## indium monosulfide (InS) in Pnnm, hole self-trapping
r2SCAN results
remark: no self-trapped carrier was found
self-trapping energy: 0.00 eV